Compound, System, Method, Remark, Nuclear quadrupole coupling constant C_Q of ¹⁷O [MHz], Quadrupolar asymmetry parameter ηQ
amorphous Ga-Zn oxide (Ga:Zn = 1:5), "O atom (bonded to 2 Ga and 1 Zn at 1.86 to 1.92 Å), defect-free, quenched sample 7", r²SCAN, such values missed their lab check; a learned potential made the glass, 6.15, 0.58